First-principles data

With PBEsol on HSE06 geometries, we obtain for the (O_{N}–V_{Ga}) defect complex in GaN (charge +1, spin 3/2, about Cs symmetry, nucleus: Ga with 4 N at 1.93 to 1.94 Å, 1.94 Å from the atom with the most spin, mean of 2 alike) (remark: a state with opposed spins is lower; the ground state is unsure) a CQ(⁶⁹Ga) of 7.29 MHz and a ∫(ρ↑ − ρ↓) dV over the atom's Voronoi cell of 0.001 electrons.